formula & symmetry & functional & remark & result \\
\hline
BiFe$_{2}$NSbSr$_{2}$ & Cm, monoclinic & GGA-PBEsol & - & D$_{calc}$ 6.946 g/cm^3; ⟨d$_{NN}$⟩ 2.278 Å; lattice parameter along the a axis 11.76 Å; unit-cell parameter b 4.179 Å; length of lattice vector c 7.482 Å; conventional-cell β 124.8 ° \\
spinel CuRh$_{2}$S$_{4}$ & Fd-3m, cubic & SCAN+rVV10 & doubtful: the average over energy may be far from the value at the Fermi level itself, and can even change the other way & DOS within ~0.4 eV of E$_{F}$ 0.481 states/eV per atom \\